ZrSn₂Se₆, nanosheet by rSCAN -> electron band mass 0.52 m0
Bi₂Sb₂Se₃STe₂ in Pm, nanosheet, layer count 1 by PBE+D3 -> electron band mass 0.11 m0
SnPtSe₄ in C2/m, nanosheet, layer count 1 by DFT (LDA) (remark: doubtful) -> electron band mass 0.46 m0
GeBiSbTe4 in R3m by rVV10 (remark: doubtful) -> electron band mass 0.13 m0
GaBAl₆P₈ in P1 by DFT (PBEsol) (remark: doubtful) -> electron band mass 0.44 m0
ZrSiC₂ in R3m by LAK -> electron band mass 0.49 m0
Bi₄S₄Br₃Cl in Pm by PBE+D3(BJ) -> electron band mass 0.41 m0
boron phosphide in P6₃/mmc, nanosheet, 2L by DFT (LDA) (remark: doubtful: the gap is so narrow that the bands may be inverted) -> electron band mass 0.05 m0
InGaS₂ in R3m by PBE+D3(BJ) -> electron band mass 0.16 m0
Sc₂YInO₆ in R3 by DFT (LDA) -> electron band mass 0.52 m0
Mg₂TiGeO₆ in R3 by DFT (r2SCAN) -> electron band mass 1.58 m0
MgZnBr₄ in P2/m, nanosheet, layer count 1 by PBE+D4 (remark: doubtful) -> electron band mass 0.51 m0